Comparing methods with experiment: density

DyCl3 (C2/m): calculated: DFT (r2SCAN) 3.49 g/cm³; r2SCAN+rVV10 3.75 g/cm³ | measured: 3.67 g/cm³ (273 K); 3.6 g/cm³ (monoclinic, 298 K, air displacement); 3.59 g/cm³ (monoclinic, 298 K, X-ray density)
VO2 (P21/c): calculated: DFT-PBEsol 5.099 g/cm³; hybrid DFT (HSE06) 4.19 g/cm³; DFT (r2SCAN) 4.18 g/cm³ | measured: 4.654 g/cm³; 4.68 g/cm³; 4.65 g/cm³ (specific gravity)
spinel Co2TiO4 (Fd-3m): calculated: hybrid DFT (HSE06) 5.1 g/cm³; r2SCAN+U+rVV10 5.1 g/cm³; DFT-PBEsol 5.324 g/cm³ | measured: 5.1 g/cm³ (cubic, 298 K); 5.12 g/cm³ (spinel, X-ray density)
cubic perovskite EuTiO3: calculated: DFT-PBE 6.792 g/cm³; DFT (r2SCAN) 6.94 g/cm³; DFT-PBEsol 7.052 g/cm³ | measured: 6.952 g/cm³ (perovskite type, X-ray cell volume)
otavite (CdCO3) (R-3c): calculated: hybrid DFT (HSE06) 4.93 g/cm³; PBE0 4.94 g/cm³; DFT (r2SCAN) 4.98 g/cm³ | measured: 5.0265 g/cm³ (otavite, X-ray); 5 g/cm³ (otavite); 5.03 g/cm³ (otavite)
Ta2Si (I4/mcm): calculated: DFT-PBE 13.28 g/cm³; DFT-PBEsol 13.63 g/cm³; DFT (r2SCAN) 13.48 g/cm³ | measured: 13.56 g/cm³ (Al2Cu type); 13.5 g/cm³ (C16)
ErBr3 (R-3): calculated: optB86b-vdW 5.08 g/cm³; vdW-DF3-opt2 5.15 g/cm³ | measured: 4.93 g/cm³ (FeCl3 type)
Mg2TiO4 (P4322): calculated: DFT (r2SCAN) 3.55 g/cm³ | measured: 3.52 g/cm³ (tetragonal)
PuBr3·6H2O (P2/c): calculated: r2SCAN+rVV10 3.62 g/cm³ | measured: 3.47 g/cm³ (298 K, X-ray)
orthoenstatite MgSiO3: calculated: DFT-PBEsol 3.189 g/cm³; DFT (r2SCAN) 3.21 g/cm³ | measured: 3.209 g/cm³ (enstatite, 298 K, specific gravity)
brucite-type Zn(OH)2: calculated: r2SCAN+D3(BJ) 4.172 g/cm³; DFT (r2SCAN) 4.08 g/cm³; r2SCAN+rVV10 4.18 g/cm³ | measured: 4 g/cm³ (CdI2 type (C6), high-pressure form, powder, synthesised above 120 kbar at 400 C)
K2Zn(NH2)4 (P-1): calculated: DFT (r2SCAN) 2.05 g/cm³; r2SCAN+rVV10 2.14 g/cm³ | measured: 1.98 g/cm³ (single crystal, measured density)